Simulation summary

MACE-MPA-0 (machine-learned potential) gives a neutral Cu-on-Mg antisite in MgAu3Cu (C2/c) (30-atom cell, from the pure elements) a defect formation energy of 1.29 eV.

HSE predicts that a neutral missing Mo atom in tetragonal NbW3Mo2 (P4/mmm) (24 atoms per supercell) has a density of electronic states g(E) within roughly 0.4 eV on either side of the Fermi level of 0.453 states/eV per atom.

HSE06+D3 gives a sheet of In2Ga2SSe3 (Pm) (2 layers) (remark: doubtful) a conduction band minimum below the vacuum level of 4.19 eV.

DFT-LDA predicts that a tetragonal Sc2IrAl(110) slab (P4/mmm) (film thickness 11.6 Å) has a calculated E_g of 0.00 eV.

PBEsol+D3 predicts that P replacing Se (next to 4 Cd) in trigonal Cd3Hg3S4Se2 (P3m1) (1-in-6 replacement) (remark: doubtful: the moment doesn't fit the electron count, so bands are partly filled on this k-mesh) has a net spin magnetization integrated over the cell of 0.518 Bohr magnetons and a largest local spin magnetic moment μ_spin of 0.127 Bohr magnetons.

r²SCAN gives tetragonal Mg2Pd8Zn (P4/mmm) a density of electronic states g(E) within roughly 0.4 eV on either side of the Fermi level of 0.682 states/eV per atom.

PET-OMAD-S (machine-learned potential) gives monoclinic Hg6TeSSe4 (Cm) a formation energy per atom of -0.18 eV/atom.

GGA-PBEsol gives Pt substituting for Sc (site 1 of 2) in Sc2S3 (Fddd) (1 in 16) (remark: doubtful: the moment doesn't fit the electron count, so bands are partly filled on this k-mesh) a net spin magnetization integrated over the cell of 0.500 Bohr magnetons and a largest local spin magnetic moment μ_spin of 0.167 Bohr magnetons.

HSE gives KCN (Cc) a calculated E_g of 7.08 eV.

r²SCAN gives trigonal NiRhF6 (P312) (remark: without LO-TO splitting) a maximum zone-center phonon frequency (no LO-TO splitting) of 559 cm^-1.

HISS predicts that an orthorhombic PtGeTe(010) slab (Pca2_1) (film thickness 12.6 Å) has a conduction band minimum below the vacuum level of 5.08 eV.

HSE gives an orthorhombic Cs3H2F(001) slab (Immm) (film thickness 13.0 Å) a conduction band minimum below the vacuum level of 0.63 eV.

r²SCAN gives the (110) surface of WRuGe2 (Fm-3m) (8.6 Å film) an average nearest-neighbor distance of 2.551 Å, a film thickness (nucleus to nucleus) of 6.875 Å and a smallest interatomic separation of 2.502 Å.

r²SCAN predicts that a neutral missing La atom (site 2 of 2) in monoclinic La3Pt2Si4 (C2/m) (27-atom supercell, referenced to the pure elements) has a defect formation energy of 4.85 eV.

HLE16 predicts that K3CrH6 (Fm-3m) has a magnetic moment per atom of 0.30 μB per atom.

DFT-LDA predicts that cubic NaAg3S2 (Fd-3m) (remark: doubtful: it includes the strain energy of another functional's geometry) has a formation energy per atom of -0.38 eV/atom.

optPBE-vdW predicts that Pt replacing Cu in monoclinic Cu2B2S3Se (C2) (1-in-8 replacement) (remark: doubtful: it includes the strain energy of another functional's geometry) has a substitution energy of 1.52 eV.

PET-OMat-S (machine-learned potential) gives monoclinic MnCoPtNi6 (Cm) a formation energy per atom of -0.07 eV/atom.

WC predicts that tetragonal Nb2Rh2InSb (I-42d) (remark: doubtful: the gap is so narrow that the bands may be inverted) has an electron band mass of 0.18 m_0.

Stillinger-Weber (force field) gives CdZn4Se4Te (R3m) a C44 of 22.73 GPa, a Poisson's ratio (Voigt–Reuss–Hill average) of 0.314, an aggregate compressional wave velocity V_P of 4.413 km s⁻¹, a transverse sound velocity v_t of the polycrystalline aggregate of 2.297 km s⁻¹ and an elastic Debye temperature θ_D of 262.6 K.

GGA-PBEsol predicts that a sheet of Zr2VSe6 has a workfunction of 5.52 eV.

r²SCAN predicts that a free-standing 2D crystal of RhGaSe3 has a VBM depth below vacuum of 5.81 eV.

HSE12 predicts that tetragonal Y2TaNbSi2 (P-4m2) has a density of electronic states g(E) within roughly 0.4 eV on either side of the Fermi level of 0.614 states/eV per atom.

r2SCAN+D3(BJ)-ATM predicts that a neutral missing Ba atom in rhombohedral Ba2CuO2F (R-3m) (42-atom supercell, referenced to the pure elements) has a defect formation energy of 6.72 eV.

r2SCAN+rVV10 gives orthorhombic Ba2Zn4AlSn3 (C222) a density of electronic states g(E) within roughly 0.4 eV on either side of the Fermi level of 0.272 states/eV per atom.

HSE gives a tetragonal CaIrNiP2(100) slab (I-4m2) (film thickness 7.9 Å) (remark: doubtful: it includes the strain energy of another functional's geometry) a surface energy per unit area of 0.96 J/m².

r²SCAN predicts that a tetragonal Ni2AgAl3(110) slab (P4/mmm) (film thickness 6.1 Å) has an average nearest-neighbor distance of 2.496 Å, a film thickness (nucleus to nucleus) of 4.262 Å and a smallest interatomic separation of 2.372 Å.

BEEF-vdW gives the (001) surface of Cu2In (Cmcm) (10.7 Å film) (remark: doubtful) a workfunction of 4.60 eV.

SOGGA11 predicts that a neutral interstitial O atom in orthorhombic PtNi5Al6 (Pmmm) (24 atoms per supercell) has a density of electronic states g(E) within roughly 0.4 eV on either side of the Fermi level of 0.383 states/eV per atom.

PET-OMat-S (machine-learned potential) predicts that the (10-10) surface of Mn3Sn (P63/mmc) (13.9 Å film) has a surface energy per unit area of 1.16 J/m².

r²SCAN gives Ta replacing Mo in rhombohedral Cs3MoO3F3 (R3) (1-in-4 replacement) a substitution energy of -0.56 eV.

r2SCAN+D3(BJ) predicts that the (110) surface of Rb2KRhF6 (Fm-3m) (12.6 Å film) has a VBM depth below vacuum of 4.78 eV.